Calculated properties

[DFT-r2SCAN] ZrY2Se5 [Pnma]: first-neighbor distance r(Zr–Se) = 2.64 Å, first-neighbor distance r(Y–Se) = 2.94 Å
[DFT-r2SCAN] Sr3O5C [I4/mcm]: first-neighbor distance r(C–O) = 1.41 Å, first-neighbor distance r(Sr–O) = 2.50 Å
[r²SCAN+rVV10] BaH4P2O4 [Ccce]: first-neighbor distance r(H–P) = 1.41 Å, first-neighbor distance r(P–O) = 1.52 Å, first-neighbor distance r(Ba–O) = 2.77 Å
[DFT-r2SCAN] MgNb2Ru5B2 [P4/mbm]: first-neighbor distance r(Ru–B) = 2.15 Å, first-neighbor distance r(Nb–B) = 2.59 Å, first-neighbor distance r(Mg–Ru) = 2.61 Å
[r²SCAN+rVV10] CsTl2SrCl5 [Immm]: first-neighbor distance r(Sr–Cl) = 2.73 Å, first-neighbor distance r(Tl–Cl) = 3.02 Å, first-neighbor distance r(Cs–Cl) = 3.80 Å
[DFT-r2SCAN] Sc8As3Te4S [R-3m]: first-neighbor distance r(Sc–S) = 2.65 Å, first-neighbor distance r(Sc–As) = 2.69 Å, first-neighbor distance r(Sc–Te) = 2.98 Å
[DFT-r2SCAN] Ra3Tc2O8 [R-3m]: first-neighbor distance r(Tc–O) = 1.81 Å, first-neighbor distance r(Ra–O) = 2.67 Å
[DFT-r2SCAN] Zr2Mn5AlB2 [P4/mbm]: first-neighbor distance r(Mn–B) = 2.19 Å, first-neighbor distance r(Mn–Al) = 2.63 Å, first-neighbor distance r(Zr–B) = 2.63 Å
[DFT-r2SCAN] InAg3Cl2F6 [C2/m]: first-neighbor distance r(In–F) = 2.07 Å, first-neighbor distance r(Ag–F) = 2.37 Å, first-neighbor distance r(Ag–Cl) = 2.43 Å
[DFT-r2SCAN] Y2Pd9Sb3 [C2/c]: first-neighbor distance r(Pd–Sb) = 2.56 Å, first-neighbor distance r(Y–Pd) = 3.02 Å
[DFT-r2SCAN] Sr4CaAg [P4/mmm]: first-neighbor distance r(Sr–Ag) = 3.41 Å, Sr–Sr nearest-neighbor distance = 3.74 Å, Ca–Ca nearest-neighbor distance = 4.04 Å
[r²SCAN+rVV10] SnIn2BiTe4 [P2/m]: first-neighbor distance r(In–Te) = 3.15 Å, first-neighbor distance r(Sn–Te) = 3.15 Å, first-neighbor distance r(Bi–Te) = 3.16 Å
[DFT-r2SCAN] AlMgSr [Imma]: first-neighbor distance r(Mg–Al) = 3.05 Å, first-neighbor distance r(Sr–Al) = 3.52 Å
[DFT-r2SCAN] Ca2CoC2N2 [Ibam]: first-neighbor distance r(C–N) = 1.29 Å, first-neighbor distance r(Co–C) = 1.90 Å, first-neighbor distance r(Ca–N) = 2.38 Å
[r²SCAN+rVV10] CeBaBr6 [Cc]: first-neighbor distance r(Ce–Br) = 2.75 Å, first-neighbor distance r(Ba–Br) = 3.19 Å
[DFT-r2SCAN] Fe6GeSi [P4/mmm]: Fe–Fe nearest-neighbor distance = 2.45 Å, first-neighbor distance r(Fe–Si) = 2.45 Å, first-neighbor distance r(Fe–Ge) = 2.50 Å